Q: What does r2SCAN give for the (0 1 0) face of Ni2PdGe2 [Pm, no. 6] (9.2 Å film)?
A: The work function is 4.76 eV.

Q: What does r2SCAN give for the (0001) surface of MnCo3 [R-3m] (3.9 Å film)?
A: The work function is 4.72 eV.

Q: What does r2SCAN give for the (10-10) face of InAu3Sc2 [P-3m1, no. 164] (12.3 Å film)?
A: The work function is 4.02 eV.

Task: estimate the HSE03+SOC result for the (11-20) face of MoNbTi [P3m1, no. 156] (6.7 Å film).
Answer: work function 4.58 eV

Q: What does r2SCAN give for the (11-20) face of GaNb4C2P [P-6m2, no. 187] (6.4 Å film)?
A: The work function is 3.70 eV.

Task: estimate the r2SCAN result for the (100) surface of HfPtZn [Cmcm] (4.3 Å film).
Answer: work function 4.51 eV

Task: estimate the PBEsol result for the (11-20) surface of YMn2Si [R3m] (11.5 Å film).
Answer: work function 4.03 eV

Q: What does LDA give for the point defect I_Se in a sheet of SbSeCl (1 in 10)?
A: The work function is 4.95 eV.

Q: What does PBEsol give for a (100)-oriented film of Au4BaAs2 (about 12 Å thick (on the ordered crystal's own axes), with Hg for the outermost Au)?
A: The work function is 4.38 eV.

Q: What does r2SCAN give for the (1 0 0) face of Al4Ni2CoIr [I4mm, no. 107] (4.0 Å film)?
A: The work function is 4.93 eV.

Q: What does r2SCAN give for the (1 0 0) face of AuZr2C [Cmcm, no. 63] (6.5 Å film)?
A: The work function is 3.43 eV.

Q: What does HSE06 give for the (0 0 1) face of WTa2Ge3Si3 [C2, no. 5] (19.8 Å film)?
A: The work function is 4.24 eV.

Task: estimate the r2SCAN+rVV10 result for the (1 0 0) face of NiTaP [Pnma, no. 62] (9.1 Å film).
Answer: work function 5.05 eV

Q: What does HSE06 give for the (1 0 0) face of InZn2AgSr [Imm2, no. 44] (6.5 Å film)?
A: The work function is 3.38 eV.

Q: What does BEEF-vdW give for a (10-10)-oriented film of SnCo3Nb2 (about 9 Å thick (on the ordered crystal's own axes), with Ni for the outermost Co)?
A: The work function is 4.46 eV.

Q: What does HSE06 give for the (1 0 1) face of Zn5Sc4Sr [P4/mmm, no. 123] (10.0 Å film)?
A: The work function is 3.36 eV.